First-principles data

[HISS] TiZrInGa (P4mm): calculated band gap Eg = 0.00 eV